Q: What does DFT (r2SCAN) give for V5RhGe2 (space group P-4m2)?
A: The electrons per atom (filled shells, V 3d) is 4.0, the band centre from the Fermi level (filled shells, V 3d) is -1.91 eV, the electrons per atom (filled shells, Rh 4d) is 8.2, the band centre from the Fermi level (filled shells, Rh 4d) is -3.93 eV, the electrons per atom (filled shells, Ge 4s) is 1.3 and the band centre from the Fermi level (filled shells, Ge 4s) is -10.11 eV.

Task: estimate the DFT (r2SCAN) result for Ti2FeIn (space group P4/mmm).
Answer: mean Bader charge (Ti) 1.07 e, mean Bader charge (Fe) -1.23 e and mean Bader charge (In) -0.91 e

Q: What does DFT (r2SCAN) give for Nb2VRu5B2 (space group P4/mbm)?
A: The volume is 12.7 Å³ per atom.

Task: estimate the r2SCAN+U result for Sr3Mn2RhO9 (space group P-3m1).
Answer: shear modulus 106 GPa, Young's modulus 261 GPa, Poisson ratio 0.23, density 5.98 g/cm³, hydrostatic bulk modulus 160 GPa and universal anisotropy index 0.00